formula	space group	case	method	result
PdNi11Hf2Ca2	I4/mmm, No. 139	-	PBEsol	density of states within about 0.4 eV of the Fermi energy 1.031 states/eV per atom; spin polarization near the Fermi level -20.28 %; largest atomic spin magnetic moment 0.245 μ_B
VW3NiSi7	Pmm2	-	PBEsol	density of states within about 0.4 eV of the Fermi energy 0.535 states/eV per atom
C4HN5	P21/c, No. 14	under uniaxial strain of +1.5% in the [100] direction, other dimensions fixed	HSE06+D3(BJ)	calculated energy gap 5.22 eV
NbSe2Cl2	-	2D sheet, +2% in-plane uniaxial strain perpendicular to the shortest lattice vector	HSE12	electron affinity χ 3.69 eV